Simulation summary

r²SCAN gives the (101̄3) surface plane of hexagonal BeCTi (P6₃/mmc) an E_surf of 2.94 J m⁻². r²SCAN predicts that the (001) surface plane of triclinic Ag₂BiClF₃I (P1̄) has an E_surf of 0.11 J m⁻². r2SCAN+rVV10 predicts that Ge(SeO3)(TeO3) (P213) has a magnetization M of 0.00 μB/atom. the study of a defect in DD-RSH-CAM (with r2SCAN's lattice and size correction) gives a H interstitial defect (Hᵢ) in triclinic LiNa₃O₂ (P1̄) an E_C − E_D (DD-RSH-CAM) of 0.83 eV, a DD-RSH-CAM acceptor transition level of the defect relative to the valence band maximum of 4.90 eV, a DD-RSH-CAM depth of the defect's deepest level from the nearer band edge of 0.83 eV and a H⁺ interstitial formation energy for E_F at the top of the valence band (DD-RSH-CAM, chemical potential set by H₂ gas) of -3.64 eV. r²SCAN gives orthorhombic Nb₂O₄Sr (Pmm2) a theoretical density of 5.97 g/cc, an energy relative to competing phases of -24 meV per atom and a cohesive energy of 6.60 eV atom⁻¹. r2SCAN+rVV10 gives AgBiS2 (P3121) a bulk modulus B of 37 GPa. r2SCAN+rVV10 predicts that tetragonal Ba₂O₇SrTi₂ (I4/mmm) has a magnetization M of 0.00 μB/atom. r²SCAN gives the (0001) surface plane of rhombohedral Au₂Hf₃N₆Zr₄ (R3̄m) (slab: large) a r²SCAN adsorption energy of F of -0.02 eV. r²SCAN predicts that tetragonal Lu₂S₁₀SrY₉Zn₂ (P4/nmm) has a theoretical density of 5.34 g/cc, an energy relative to competing phases of 52 meV per atom, a cohesive energy of 5.25 eV atom⁻¹ and an electronic DOS g(E_F) of 0.34 per eV per atom. r2SCAN+rVV10 gives the (100) surface plane of orthorhombic GaNaSe₂ (Pna2₁) an ionization energy of 5.60 eV. r²SCAN gives rhombohedral H₂K₇La₅O₁₀ (R3̄m) a bulk modulus B of 58 GPa. r²SCAN predicts that the (001) surface plane of monoclinic DyPt₃Si₂ (C2/m) has an E_surf of 1.55 J m⁻². r2SCAN+rVV10 predicts that the (0001) surface plane of trigonal CaLiMg₃N₄Y (P3m1) (remark: may be polar) has an E_surf of 1.11 J m⁻². r²SCAN predicts that rhombohedral AlLiMgO₆Te (R3) has a V/N of 9.7 Å3/atom. r²SCAN gives orthorhombic AlGeMo (Fdd2) a theoretical density of 7.25 g/cc, an energy relative to competing phases of 9 meV per atom, a cohesive energy of 4.62 eV atom⁻¹ and an electronic DOS g(E_F) of 0.58 per eV per atom. r²SCAN predicts that monoclinic C₆Li₂O₆Zr₉ (C2/m) has a calculated E_gap of 0.00 eV. r²SCAN gives the (331) surface plane of cubic Mg₂NiPt (Fm3̄m) a WF of 3.97 eV. LDA gives monoclinic Ge₂Re (C2/m) a calculated E_gap of 0.00 eV. the study of doping limits (r2SCAN, against HSE06's band edges) gives Zn2O(CN2) (P-4m2) a p-type Fermi level limit above E_v of 0.66 eV and an n-type doping limit below the CBM of 0.77 eV. r2SCAN+rVV10 predicts that the (001) surface plane of triclinic As₃C₁₄Cs₂ (P1̄) has an E_surf of 0.19 J m⁻². r²SCAN gives tetragonal AlBeF₅ (P4/n) a V/N of 9.8 Å3/atom. r²SCAN gives trigonal Al₂BeC₂ (P3̄m1) a V/N of 10.1 Å3/atom. revTPSS predicts that Pt4InSb3 (P63/mmc) has a magnetization M of 0.00 μB/atom. r²SCAN gives tetragonal CdGe₂Hg₂MgP₈Si₂ (P4̄) a modulus of elasticity in shear of 41 GPa. r²SCAN predicts that Er6Ge2SiS14 (P3) has a ΔE_f of -1.71 eV atom⁻¹. r2SCAN+rVV10 predicts that a neutral Te monovacancy (V(Te)) in monoclinic AsBi₃Sr₈Te₂ (C2) has a vacancy-induced change in total magnetic moment of 0.00 μB. r2SCAN+rVV10 predicts that the (101) surface plane of defect chalcopyrite zinc aluminum telluride (remark: may be polar) has an E_surf of 0.52 J m⁻². r²SCAN gives tetragonal BiO₂Th₂ (I4/mmm) a bulk modulus B of 119 GPa. r2SCAN+rVV10 gives trigonal Ba₃SbTe (P3m1) (remark: the magnetic order is undecided) a maximum local magnetic moment of 0.08 μB and a magnetic polarization J of 0.05 T. r²SCAN gives FePtB (Cmcm) a V/N of 10.9 Å3/atom. HSE06 with spin-orbit coupling where it matters, at 300 K gives h-magnesium oxide a HSE06 electron DOS mass of 0.38 mₑ. HSE gives CrVO4-type vanadium(III) phosphate a calculated E_g (direct) of 3.20 eV.